At the ωB97M-V/SMD//B3LYP-D4 with no outer waters level, the aqueous half-reaction [Ru(OH)(H2O)5]²⁺ + H⁺ + e⁻ ⇌ [Ru(H2O)6]²⁺ (remark: this method missed its lab check; the method's mean absolute error on like measurements is 0.49 V) shows a standard reduction potential vs. SHE of 0.71 V.

At the RPBE ΔSCF on r2SCAN+rVV10 geometries level, a C atom (bonded to 3 H and O; one of 4 alike) of intact adsorbed Hf(OMe)4 on Ru(0001), with a quarter layer of O in hcp hollows (2×2) (coverage 0.99 per nm²) (remark: its lab check passed, but had no case like this) shows a C 1s core-electron binding energy (CEBE) from E<sub>F</sub> on a scale anchored to one measured line of 285.86 eV.

According to rev-vdW-DF2, AlHI<sub>2</sub> adsorbate on Al<sub>3</sub>Ta(110), Al-terminated (remark: this method missed its lab check on binding energies) has a Gibbs adsorption energy within the harmonic approximation at 200 °C and 10 Pa of -1.15 eV, a Gibbs adsorption energy within the harmonic approximation at 300 °C and 10 Pa of -0.88 eV and a Gibbs adsorption energy within the harmonic approximation at 400 °C and 10 Pa of -0.60 eV.

According to B3LYP-D4/C-PCM, the first transition state in the aqueous cleavage of the Si-O bond of Si(CH3)(OH)2-OSi(OH)3 (a cluster model of a low-k organosilicate) by acid hydrolysis with H3O⁺ (3 further explicit waters, etchant at 1 mol/L, associative path; at this point: Si-O forms and H transfer) has a Si-O bond distance (bond to the leaving group) of 1.813 Å, a magnitude of the imaginary wavenumber of 478 1/cm, a Si···O distance for the bond being formed of 2.062 Å and an angle between the forming bond and the leaving-group bond of 174 deg.

At the LAK ΔSCF on r2SCAN geometries level, a metal with a share of the trapped electrons at an O vacancy (charge 0) in InGaZnO<sub>4</sub> (amorphous) (remark: not checked against measurements; a learned potential made the glass; some sites may ionize in a larger cell; some sites include a lasting rearrangement of the glass) shows a site-averaged Ga 2p CLS (38 Ga sites, site BE minus mean Ga BE in the defect-free film) of -0.43 eV, a minimum Ga 2p core-level shift (CLS) across 38 Ga sites, referenced to the mean Ga binding energy in the defect-free film of -1.23 eV, a ΔBE(Ga 2p) relative to the Ga mean in the defect-free film (max of 38 Ga sites) of 0.36 eV, a 1σ scatter in ΔE<sub>B</sub>(Ga 2p) over 38 sites where the atom is Ga of 0.34 eV, an average Ga 2p chemical shift for gallium bonded to 3 O (30 sites, relative to the mean gallium binding energy in the defect-free film) of -0.48 eV and an average Ga 2p chemical shift for gallium bonded to 4 O (7 sites, relative to the mean gallium binding energy in the defect-free film) of -0.23 eV.

At the B2GP-PLYP-D3(BJ)//ωB97X-D3(BJ) level, the polar dissociation of an isolated SnHCl<sub>3</sub> molecule to SnHCl<sub>2</sub>⁺ and Cl⁻ by electron impact (remark: not checked against measurements) shows a thermochemical threshold E<sub>th</sub>(0 K) of 8.39 eV.

At the r2SCAN+rVV10 level, the reaction PH3(g) → PH2* + H* (dissociative adsorption) at the two atoms of the upper terrace's last dimer (bare Si and bare Si) on clean 2×1-reconstructed Si(001) surface containing rebonded SB steps (surface supercell of 4.73 nm²) (remark: a bare dimer is flat rather than buckled in some state; a structure isn't fully relaxed; other bonds change too; the steps were kept buckled, though a level form with spins is lower in some methods) shows a P-Si bond length of the newly formed bond in the product of 2.27 Å and a H-Si bond length of the newly formed bond in the product of 1.49 Å.

According to rev-vdW-DF2//r2SCAN+rVV10, SiH<sub>2</sub>Cl<sub>2</sub> on bare wurtzite-structured ZnO(10-10) (molecularly adsorbed at 0.75 per nm²) (remark: not checked against measurements; partly dissociated, with a bond stretched by over 18%; a bond of the surface opens) has an adsorbate binding energy E<sub>b</sub> (more negative = stronger binding) of -2.39 eV.

According to r2SCAN+rVV10, cluster of 5 Nb atoms on W(110) (best structure from the search, no reaction with the substrate) (remark: this method missed its lab check) has an average adatom–adatom binding energy per atom of the cluster, isolated-adatom reference (positive = attractive) of 0.42 eV, a detachment energy of one atom to an isolated adatom of 0.44 eV, a per-atom energy with the bulk metal as zero of 0.02 eV, a mean adsorption energy per atom relative to free atoms (positive = exothermic) of 6.74 eV and a fragmentation energy into adsorbed clusters of 3 and 2 atoms of 0.66 eV.

According to r2SCAN, a B<sub>Al</sub>-H<sub>i</sub> pair in aluminium nitride (AlN) (charge +1, Cs symmetry, local vibrational mode: the 3rd highest of 3) has a KE(defect B)/KE(mode) of 0.54, a kinetic energy distribution (KED) fraction for the most strongly contributing of 3 N atoms located 1.53 Å from the defect B of 0.11, a fractional contribution to the mode's kinetic energy from the 2nd largest contributor of 3 nitrogen atoms 1.53 Å from the defect's boron of 0.07, a KE(defect H)/KE(mode) of 0.05, a KE(N)/KE(mode) for N at 1.53 Å from defect B (3rd highest ratio of 3 such atoms) of 0.04 and an angle between the c axis and the displacement of the defect B atom of 51 deg.

According to HSE06, the point defect Ta<sub>Hf</sub> in baddeleyite-type hafnium(IV) oxide (N↑ − N↓ equivalent to 1 μB at q = 0 and 2 μB at q = -1) (remark: such energies were too low in their lab check) has a vertical excitation energy from the defect level to the CBM, initial charge state -1 of 1.36 eV.

According to RPBE//rev-vdW-DF2, the reaction IrHF5* → IrF5* + H* on Ir(111) has a forward activation barrier from the adsorbed reactant of 0.16 eV.

At the HSE06 ΔSCF on r2SCAN geometries level, Ge on Ga's site next to interstitial H in wurtzite GaN (P63mc) (charge 0, atom: Ge with 1 H at 1.66 Å and 4 N at 1.92 to 2.02 Å, part of the defect) (remark: such values missed their lab check) shows a Ge 2p XPS chemical shift vs. Ge on the Ga site (q = +1) of -0.95 eV.

At the r2SCAN level, diffusion of the pair of substitutional Cl and a vacancy on Ni sites in bulk CsCl-type NiAl (remark: not checked against measurements) shows a barrier to migration of 3.03 eV.

According to scalar-relativistic Hartree-Fock, an isolated pair of neutral Y and Lu atoms (lowest electronic state found, relative to the separate atoms) (remark: not checked against measurements) has a V(r = 2.4 Å) of 1.040 eV and a V(r = 2.6 Å) of -0.031 eV.

At the r2SCAN-D4//ωB97X-D3(BJ) level, the gas-phase dissociation Pd(allyl)(NH2) → Pd(allyl) + NH2 (remark: not checked against measurements) shows a BDE(0 K) of 3.04 eV.